First-principles data

Cu₂Na₃S₆U in C2/m / DFT-r2SCAN / states at Fermi level with spin-orbit coupling: 0.31 per eV per atom
Ir₂P₂Y in P4/nmm / DFT-r2SCAN / states at Fermi level with spin-orbit coupling: 0.34 per eV per atom / cohesive energy with spin-orbit coupling: 5.81 eV/atom
BiIrTi₆ in Pm3̄ / DFT-r2SCAN / states at Fermi level with spin-orbit coupling: 1.06 per eV per atom
Mg8PtSi2 in C2/m / DFT-r2SCAN / states at Fermi level with spin-orbit coupling: 0.21 per eV per atom / cohesive energy with spin-orbit coupling: 2.80 eV/atom
VAuGa in P4/nmm / DFT-r2SCAN / states at Fermi level with spin-orbit coupling: 0.57 per eV per atom
In₂IrLa₃ in Cmmm / DFT-r2SCAN / states at Fermi level with spin-orbit coupling: 0.90 per eV per atom
Ge₂Li₃Sc₃Sn in P6̄2m / DFT-r2SCAN / states at Fermi level with spin-orbit coupling: 0.12 per eV per atom
FeIrO₆Sn in P3̄1c / r2SCAN+U / states at Fermi level with spin-orbit coupling: 0.15 per eV per atom
ScSn₂Y in Pmc2₁ / DFT-r2SCAN / states at Fermi level with spin-orbit coupling: 0.48 per eV per atom
BaLaTe4 in C2/m / r2SCAN+rVV10 / states at Fermi level with spin-orbit coupling: 0.37 per eV per atom
Pd₆RhTa₂ in C2/m / DFT-r2SCAN / states at Fermi level with spin-orbit coupling: 0.50 per eV per atom
KPuIrO6 in C2/m / DFT-r2SCAN / states at Fermi level with spin-orbit coupling: 0.16 per eV per atom
HfRh2Si2 in I4/mmm / DFT-r2SCAN / states at Fermi level with spin-orbit coupling: 0.33 per eV per atom / cohesive energy with spin-orbit coupling: 6.13 eV/atom
Ba₂NiO₆Os in P3̄m1 / r2SCAN+U / states at Fermi level with spin-orbit coupling: 0.37 per eV per atom
Ge₃Pt₂RuSc₃ in Amm2 / DFT-r2SCAN / states at Fermi level with spin-orbit coupling: 0.48 per eV per atom
Ba3Au4Zn2Al2 in P-3m1 / DFT-r2SCAN / states at Fermi level with spin-orbit coupling: 0.56 per eV per atom